Calculated properties

6-layer stack of BN in Ab Ca Bc Ca Ab Bc stacking, sites lettered from the bottom, anions in capitals | r2SCAN+rVV10 (remark: not checked against measurements) | fraction of the VBM state localized on layer 6 from the bottom: 0.00 % | M-point conduction-band minimum (CBM) measured from the upper-surface vacuum level: -1.066 eV | projected weight of the lowest-energy conduction band state on layer 1 from the bottom: 2 % | projected weight of the lowest-energy conduction band state on layer 2 from the bottom: 3 % | projected weight of the lowest-energy conduction band state on layer 3 from the bottom: 9 % | projected weight of the lowest-energy conduction band state on layer 4 from the bottom: 22 %